hexagonal WSc2B6 [P6/mmm] by DFT-LDA -> volume 8.9 Å³ per atom
hexagonal ZnCsP [P-6m2] by GGA-PBEsol -> calculated smallest direct gap 0.847 eV
tetragonal Ga5RhLa [P4/mmm] by r²SCAN -> density of states within about 0.2 eV of the Fermi level 0.299 states/eV per atom
1T-hafnium diselenide, (0001) plane strained biaxially by -2.4% by r2SCAN+D3(BJ) -> energy relative to the unstrained cell 14.11 meV/atom, mean in-plane stress, positive in tension -3.889 GPa
orthorhombic CdAuCsTe2 [Cmme] by HSE -> volume 38.2 Å³ per atom
orthorhombic AlGa3As3N [Pmm2] by GGA-PBEsol -> formation energy -0.32 eV per atom
orthorhombic ZnMg3O4 [Cmmm], at p = 4 GPa by r²SCAN -> calculated smallest direct gap 4.404 eV
tetragonal Ga2AuZr [P4/mmm] by PET-MAD-S 1.6 (machine-learned potential) -> shear modulus (Hill average) 46.84 GPa, Young's modulus (Hill average) 121.5 GPa, elastic constant C11 143.3 GPa, elastic constant C12 89.36 GPa, elastic constant C13 70.44 GPa, elastic constant C33 149.6 GPa